Computed values

r2SCAN+U run on WSi2O6 (space group C2/c), (100) facet, O termination above W, from the bulk band edges finished: valence band maximum below the vacuum level = 5.64 eV
HSE06 run on Nd2HgO4 (space group C2/m), (001) surface, ending in O over Hg, from the bulk band edges (remark: 4f levels left out) finished: valence band maximum below the vacuum level = 6.89 eV
HSE06 run on NbVO5 (space group Pnma), (101) facet, O termination above 2 O and V, from the bulk band edges finished: valence band maximum below the vacuum level = 10.18 eV
HSE06 run on NbO2 (space group I41/a), (110) surface, ending in O over O and Nb, from the bulk band edges finished: valence band maximum below the vacuum level = 4.97 eV
r²SCAN run on Hf2NiRuSb2 (space group I-42d), (001) surface, ending in Ni (out of NiRu) over Hf2Sb2, from the bulk band edges finished: valence band maximum below the vacuum level = 4.16 eV
HSE06 run on Ba3Nb6Si4O26 (space group P-62m), (0001) surface, ending in Ba3O3 over 6 O, from the bulk band edges finished: valence band maximum below the vacuum level = 4.33 eV
HSE06 run on CuHgSCl (space group Pmma), (010) facet, CuCl termination above HgS, from the bulk band edges finished: valence band maximum below the vacuum level = 6.54 eV
r²SCAN run on SBT (space group Aea2), (100) facet, half a plane of O termination above SrBi2Ta2O3, from the bulk band edges finished: valence band maximum below the vacuum level = 7.19 eV
HSE06 run on MgHgZn2Se4 (space group I-42m), (110) facet, Zn2Se2 termination above MgHgSe2, from the bulk band edges finished: valence band maximum below the vacuum level = 6.38 eV
HSE06 run on beta-CdP2 (space group P43212), (101) surface, ending in Cd (out of CdP) over P (out of CdP) and P, from the bulk band edges finished: valence band maximum below the vacuum level = 5.32 eV
r²SCAN run on Y3AlO6 (space group Cmc21), (110) facet, O termination above Y, O and Al, from the bulk band edges finished: valence band maximum below the vacuum level = 5.47 eV
r2SCAN+U run on Ba3VO5 (space group I4/mcm), (110) facet, Ba termination above Ba2O2, from the bulk band edges finished: valence band maximum below the vacuum level = 3.45 eV
HSE06 run on BaSr5Te6 (space group C2/m), (111) surface, ending in Sr2Te2 over BaSrTe2, from the bulk band edges finished: valence band maximum below the vacuum level = 4.91 eV
HSE06 run on barium cyanate (space group R-3c), (10-110) facet, O termination above N, from the bulk band edges finished: valence band maximum below the vacuum level = 6.84 eV
r²SCAN run on layered LiRhO2 (space group R-3m), (10-14) facet, LiRhO2 termination above LiRhO2, from the bulk band edges finished: valence band maximum below the vacuum level = 4.47 eV
r²SCAN run on dizinc stannate (space group Cmmm), (310) facet, half a plane of O termination above Zn, half a plane of O and Sn, from the bulk band edges finished: valence band maximum below the vacuum level = 7.84 eV [measured: Zn2SnO4 (Fd-3m): ionisation energy 7.94 eV]